{"compound": "niobium metal", "space_group": "No. 70", "method": "DFT-PBEsol", "remark": "without LO-TO splitting", "highest Γ-point phonon frequency [cm⁻¹]": 229}
{"compound": "Nb3VZn2C2", "space_group": "P3m1", "method": "DFT-PBEsol", "remark": "without LO-TO splitting", "highest Γ-point phonon frequency [cm⁻¹]": 687}
{"compound": "Pb₅SnTe₆", "space_group": "No. 12", "system": "biaxially strained by +2.25% in the (100) plane", "method": "DFT (r2SCAN)", "remark": "without LO-TO splitting", "highest Γ-point phonon frequency [cm⁻¹]": 104}
{"compound": "Cd₄Se₅Sn", "space_group": "No. 139", "system": "+2% strain along [110], no Poisson relaxation", "method": "PET-MAD-S 1.6 (machine-learned potential)", "remark": "without LO-TO splitting", "highest Γ-point phonon frequency [cm⁻¹]": 164}